First-principles data

HgAg₂SiSe₄ in No. 121 | LAK | calculated LAK direct–fundamental gap difference: 0.08 eV